Calculated properties

amorphous InGaZnO4 of low density (5.53 g/cm³), O atom (bonded to 2 In and 1 Zn at 1.97 to 2.09 Å), defect-free, quenched sample 1 by r2SCAN meta-GGA (remark: such values missed their lab check; a learned potential made the glass) → electric quadrupole coupling constant C_Q of the O-17 nucleus 4.22 MHz, EFG tensor asymmetry 0.88